With DFT (r2SCAN), we obtain for K2RbCsBr4 [P2/m] a mean distance from the Br site to its 6 nearest neighbours of 3.438 Å.